DFT results

compound; symmetry; case; theory; remark; surface energy per unit area [J/m²]
monoclinic Ag2ZnSnS4 (silver zinc tin sulfide); Pm; (110) face; r2SCAN+rVV10; -; 0.56
orthorhombic Cu2LaSi3Sr2Zn(001) surface; Cmcm; -; LDA; -; 1.26
monoclinic Ag11As3GeMnSe16(010) surface; Cm; -; r2SCAN+rVV10; may be polar; 0.39
orthorhombic CoMg2N2(001) surface; Cmme; -; r2SCAN+rVV10; -; 1.02